When the reaction CH2CCHC* + O* → CHCCHC* + OH* on Ru(0001) is calculated with rev-vdW-DF2 (remark: not checked against measurements), the reaction energy with each species adsorbed separately is 0.46 eV.
When the reaction IrF* + H* → Ir* + HF* on Al/Ir-terminated IrAl(110) is calculated with RPBE//rev-vdW-DF2 (remark: this method puts whole depositions too far uphill), the reaction energy with each species adsorbed separately is 1.19 eV.
We ran ωB97M-V//r2SCAN+rVV10 on the reaction N-[C4H8O]* + Hf(OtBu)4 → N-Hf(OtBu)3* + [C4H8O]OtBu* (Hf(OtBu)4 = tetrakis(tert-butoxo)hafnium) at a full inhibitor layer of butanal (bound by butanal → C4H8O*; 0.9 per nm²) on non-crystalline Si₃N₄ with 4.3 surface NH₂ and 4.3 surface NH per square nanometer (lateral cell area: 1.16 nm²) (remark: not checked against measurements; its edge-sharing tetrahedra may be unusually reactive; one patch of a glass that a learned potential made; the slab has a lower form) and found that its reaction energy to the adsorbed products, relative to the separated reactants is -0.22 eV.
We ran r2SCAN+rVV10//rev-vdW-DF2 on SiH₂F* → SiH₂* + F* on Ru/Si-terminated RuSi(110) with the CsCl structure (remark: not checked against measurements) and found that its reaction energy with each species adsorbed separately is 1.05 eV.
We ran rev-vdW-DF2 on the reaction WBr5* + H* → WBr4* + HBr* on W(110) (remark: this method puts whole depositions too far uphill) and found that its reaction energy with each species adsorbed separately is 1.37 eV.
We ran RPBE//rev-vdW-DF2 on CHNH* → CH* + NH* on the Mo/N-terminated β-Mo₂N(001) surface (remark: not checked against measurements) and found that its reaction energy with each species adsorbed separately is -0.82 eV.
When the reaction Sb (second layer) + Si (top layer) → Sb (top layer) + Si (second layer) (direct exchange between the top two layers; the two bonded atoms swap places directly, with no adatom or vacancy to help) on clean Si(001)-2×1, strained by +3.0% in its plane (2.51 nm² cell) is calculated with r2SCAN+rVV10 (remark: not checked against measurements; a bare dimer is flat rather than buckled in some state; its electronic state is in doubt; on this stretched face a flat dimer may be lower), the reaction energy, E(products) − E(reactants) is -1.04 eV.
When the reaction CH3C(C)CH3* + O* → CH3C(C)CH2* + OH* on Mo(110) is calculated with RPBE//rev-vdW-DF2 (remark: not checked against measurements), the reaction energy with each species adsorbed separately is 0.63 eV.